* IrRhPt₁₀ (space group I4/mmm, #139): mBEEF calculated band gap Eg 0.00 eV